Calculated properties

Within DFT-r2SCAN, Ag4Sn3Se8 (silver tin selenide) (R-3m) (-1.6% biaxial strain in the (11-20) plane) is found to have a lattice strain perpendicular to the (11-20) planes of 1.719 %.